1. diamond-cubic germanium [#227], S_Ge center, q = +2: HSE06 (remark: from a small supercell, whose images affect the defect strongly) distance between S and its 4 nearest Ge neighbours 2.53 Å, spring constant along the S–Ge axis for each of the 4 nearest Ge atoms 1.3 eV/Å²